ωB97X-D3(BJ) gives gaseous Co(tBu-dad)2⁺ (triplet, cation of: bis(1,4-di-tert-butyl-1,4-diazabutadiene)cobalt) a Hirshfeld charge on the Co atom of 0.32 e, a least positive Hirshfeld charge on one 1,4-di-tert-butyl-1,4-diazabutadiene ligand of 0.07 e, a most positive Hirshfeld charge on one 1,4-di-tert-butyl-1,4-diazabutadiene ligand of 0.62 e, a Hirshfeld spin population on the Co atom of 2.53, a lowest Hirshfeld spin population on one 1,4-di-tert-butyl-1,4-diazabutadiene ligand of -0.64 and a highest Hirshfeld spin population on one 1,4-di-tert-butyl-1,4-diazabutadiene ligand of 0.12.
RPBE//r²SCAN+rVV10 gives I-adsorbed Ru(0001) (θ = 1.3 I/nm², initially adsorbate-free surface) (cell area 0.76 nm²) (remark: r2SCAN+rVV10 missed its lab check on level shifts) a work function of 4.44 eV and a change in work function from the unmodified surface of -0.36 eV.
PBEsol on rescaled r²SCAN geometries gives a suspended 1.32 nm diameter [111]-oriented nanowire of CoSi [P213, no. 198] (98 atoms per unit cell, composition Co49Si49) a largest atomic magnetic moment of 1.08 μB, a lowest atomic magnetic moment (negative if opposed to the largest) of -0.09 μB and a net sum of the atomic magnetic moments (per 98-atom cell) of 13.29 μB.
PBEsol ΔSCF on HSE06 geometries predicts that an O atom (bonded to 1 Zr at 2.07 Å and 2 Hf at 2.17 to 2.19 Å; 4.1 Å from the defect's centre; 4.3 Å into the amorphous Hf0.5Zr0.5O2 from the SiO2/Hf0.5Zr0.5O2 interface nearest the channel's upper face) at interstitial H (charge -1; 4.7 Å into the amorphous Hf0.5Zr0.5O2 from the SiO2/Hf0.5Zr0.5O2 interface nearest the channel's lower face) in a stack of (001) silicon with Hf0.5Zr0.5O2 over an interlayer of SiO2 (remark: atoms' shifts narrowly missed their lab check; one small model of the interface; includes this model's interface dipole) has a core-level O 1s binding-energy shift (relative to the mean line inside the amorphous SiO2 on the channel's upper face without the defect) of -1.78 eV, an initial-state part of the O 1s shift (relative to the mean line inside the amorphous SiO2 on the channel's upper face without the defect) of -0.31 eV and a final-state (screening) part of the O 1s shift (relative to the mean line inside the amorphous SiO2 on the channel's upper face without the defect) of -1.47 eV.
r2SCAN predicts that polar Pca2₁ Hf0.5Zr0.5O2 with anion-site N at 3.12% and charge-compensating O vacancies at 1.56% of the O sites ((111) thin film, in-plane biaxial strain +2%, one Hf16Zr16O61N2 quasirandom supercell, homogeneous ferroelectric switching with the path passing through the tetragonal polymorph) (remark: the same calculation in r2SCAN+rVV10 missed its lab check; real films switch at far lower fields) has an intrinsic coercive field from the path's steepest slope (forward) of 8.7 MV/cm and an intrinsic coercive field from the path's steepest slope (backward) of 6.4 MV/cm.
r²SCAN+rVV10 gives the reaction O-AlMe(OiPr)* + H2O → O-Al(OH)(OiPr)* + CH4 (co-reactant's ligand exchange; following O-H* + AlMe2(OiPr) → O-AlMe(OiPr)* + CH4; the grafted Al is bonded to two O and one OH of the surface) on hydroxylated ZrO2(001) of the monoclinic phase, with 7.5 bridging OH groups per nm² (simulation cell of area 1.07 nm²) a length of the new Al-O bond in the product of 1.86 Å.
r²SCAN+rVV10 with HSE06 band edges gives C on Ge's site in Ge4SeS3 [P-1] (an ordered alloy, on the 2i site with 2 S + 1 Se neighbours at a mean 2.47 Å) a lowest stable charge of -2 e.
r²SCAN on HSE06 geometries gives an In-on-P antisite (InP) in cubic InP [F-43m, no. 216] (charge +1, spin 3/2, about Td symmetry, nucleus: P with 4 In at 2.54 to 2.56 Å, 4.24 Å from the atom with the most spin, mean of 12 alike) a net spin on the atom (in its Voronoi cell) of 0.067 electrons.